Computed values

formula, symmetry, theory, calculated band gap [eV]
LiCaYMoO6, Pc, HSE06, 3.97
BaGa4O7, P-31c, HSE06, 4.91
As6 Ge1 Tc3, R-3m, r2SCAN+rVV10, 0.74
Ga2 O4 Sn1, Ama2, HSE06, 4.16
Ag16 Ge8 Mg7 Pb1 Se32, P-4, HSEsol, 1.13
Al1 O2 Tl1, Pna2_1, HSE06, 3.62
KBa7Bi3Se3, R3, HSE06, 1.49
1T-Sc2CCl2, P-3m1, GW (G0W0 from r2SCAN), 2.01
Ge4 Lu7 O20 Tl1, P-1, HSE06, 3.67
Co1 Rb5 Se4, Cmc2_1, HSE06, 1.84
Cr1 Nb4 O20 Si1 V2, Pm, r2SCAN+rVV10, 1.84
Al2 Ca2 Ge1 Mn1 Si2, P3m1, r²SCAN, 0.00